Task: estimate the SevenNet-l3i5 (machine-learned potential) result for Zr$_{4}$IrRh$_{2}$Co intermetallic (Pm).
Answer: energy of mixing from Zr4Rh3Co and Zr4Ir3Co in the Pm structure -1.995 meV/atom